LAK on r2SCAN geometries gives an O atom (bonded to 2 In and 1 Ga at 1.83 to 2.24 Å) in melt-quenched amorphous InGaZnO<sub>4</sub> (quench rate 270 K/ps) (pristine, quenched model 2) (remark: such values missed their lab check; a learned potential made the glass) a quadrupole coupling C_Q of ¹⁷O of 4.54 MHz.